Simulation summary

HfZrN2 (space group R-3m); r²SCAN; logarithmic average phonon frequency ω_log in r2SCAN 25.9 meV; defect-free London length λL with the r2SCAN functional 34 nm; clean-limit coherence length (r2SCAN) 53 nm; relative spread of the superconducting gap Δk across the Fermi surface in r2SCAN 48 %; electron–phonon coupling constant times mean square phonon energy in r2SCAN 1165 meV²
YThAs2 (space group R-3m, rhombohedral); r²SCAN; logarithmic average phonon frequency ω_log in r2SCAN 15.6 meV; electron–phonon coupling constant times mean square phonon energy in r2SCAN 76 meV²; thermodynamic critical magnetic field at 0 K 0 mT
Ti2InN (space group P63/mmc); r²SCAN; logarithmic average phonon frequency ω_log in r2SCAN 27.7 meV; defect-free London length λL with the r2SCAN functional 70 nm; clean-limit coherence length (r2SCAN) 327 nm; relative spread of the superconducting gap Δk across the Fermi surface in r2SCAN 119 %; electron–phonon coupling constant times mean square phonon energy in r2SCAN 537 meV²
Mo2C (space group P-31m); r²SCAN; logarithmic average phonon frequency ω_log in r2SCAN 21.5 meV; defect-free London length λL with the r2SCAN functional 60 nm; clean-limit coherence length (r2SCAN) 17 nm; relative spread of the superconducting gap Δk across the Fermi surface in r2SCAN 30 %; electron–phonon coupling constant times mean square phonon energy in r2SCAN 1064 meV²